Task: estimate the r²SCAN+rVV10 result for one Ne atom in hydrogenated amorphous silicon carbide (a-SiC:H, 42 at.% H, Si40C44H60 cell) (at the bottleneck found in one amorphous cell, encircled by 11 Si and 11 C atoms, centered 1.62 Å from the closest unperturbed network atom, Ne and H making the closest contact at 2.01 Å) (remark: the glass is a bond-switching model).
Answer: diffusion jump length λ 3.0 angstrom, Δr_max of the glass atoms (initial to final state of the jump) 0.6 angstrom, saddle-point energy of that single hop relative to its higher-energy endpoint (lower-precision settings) 0.13 eV and diffusion barrier of that individual hop from its more stable site, with coarser settings 0.66 eV